Simulation summary

| formula | symmetry | system | functional | formation energy E_f [eV] |
|---|---|---|---|---|
| SrTaO₃ | Pnma | neutral O vacancy (V_{O}), O-rich | r²SCAN | 6.0 |
| LaBiO₂Se | P4/mmm | neutral Bi vacancy (V_{Bi}), Bi-rich | r²SCAN | 3.3 |
| TlAgMgHgSe4 | I-4 | neutral Tl vacancy, Tl-rich | r²SCAN | 3.0 |
| Mg₂InN | P6₃/mmc | neutral N vacancy (V_{N}), N-rich | r²SCAN | 2.3 |